DFT results

## cubic Sc2O3 in Ia-3, Gd on Sc's site, on the 24d site with 6 O neighbours at a mean 2.12 Å
HSE06 hybrid DFT results
Gd–O nearest-neighbour bond length for charge 0: 2.21 Å
gadolinium displacement from the lattice site in the 0 charge state: 0.04 Å